First-principles data

We ran DFT-r2SCAN on the Cd_In defect in In3 La3 Rh2 (P31m) (substituted fraction x = 1/9) and found that its lattice constant a is 7.719 Å, its lattice constant c is 3.973 Å, its mean distance from the doped site to its 10 nearest neighbours is 3.280 Å and its change in volume per atom is -0.238 %.

We ran DFT-r2SCAN on As1 Ga3 P2 (Cc) and found that its lattice constant a is 6.761 Å, its lattice constant b is 11.71 Å and its lattice constant c is 6.760 Å.

When a 2D slab of Fe2 Ni1 Te2 is calculated with DFT-PBEsol, the lattice constant a is 4.551 Å, the lattice constant b is 5.937 Å and the height between the outermost atoms is 3.730 Å.

We ran DFT-r2SCAN on As substituting for Ge (site 2 of 2) in Y8Ge5S (I-4) (1 in 10) and found that its lattice constant a is 8.723 Å, its lattice constant c is 8.882 Å, its mean distance from the doped site to its 8 nearest neighbours is 3.049 Å and its change in volume per atom is -0.046 %.